Simulation summary

crystal, symmetry, theory, result
Ti6Zn5Sn, Cmmm, r2SCAN, resistivity times mean free path along worst axis 89.8 ×10⁻¹⁶ Ω m²
Ce2H4S, R-3m, r2SCAN, effective density of valence states at 300 K 3.9e+20 per cm³; distance to the next valence band of its spin 0.00 eV; distance to the valence top of the other spin 1.47 eV